Computed values

Compound; System; Functional; Remark; Total binding energy with respect to 2 isolated H atoms (positive = stable), with the charge state held at +2 [eV]
O vacancy with 2 added H near the a-SiO2/a-InGaZnO4 interface (model 2); depth in a-InGaZnO4 = 3.2 Å, relative to interface 1; r²SCAN; "one site in one model; a nearby site is lower; a lower state of another sort isn't counted; a lower structure may be missing; the passivant doesn't stay bonded at the defect; not checked against measurements"; 6.26